Simulation summary

Task: estimate the PBEsol result for SrCaRuH6 (#216).
Answer: theoretical band gap 2.26 eV